Calculated properties

1. monoclinic Mo₃SSe₄Te [Cm], (100) biaxial strain, ε = -3.6%: PET-OMat-S+D3(BJ) (machine-learned potential) (remark: without LO-TO splitting) highest zone-center phonon frequency 409 cm-1
2. cubic Tl₃VSe₄ [I-43m], (111) biaxial strain, ε = +4.5%: HSE06 calculated smallest direct gap 2.234 eV
3. rhombohedral NaPt₂Se₃ [R-3m]: TASK calculated band gap 1.25 eV
4. rhombohedral CsKCl₂ [R-3m], constrained to the CsAgCl₂ lattice: SCAN0 calculated smallest direct gap 5.199 eV
5. tetragonal MgNiSi [P4/nmm]: LDA volume 14.4 Å³/atom
6. tetragonal MgLuNS [P4/mmm]: r²SCAN hole mass (harmonic mean over directions) 0.342 m_e
7. Li2InGaTe4 [I-42m]: OFR2 formation energy -0.66 eV/atom
8. tetragonal BaGa₄Ge₃ [P4/mmm]: PET-OMat-S (machine-learned potential) volume 22.8 Å³/atom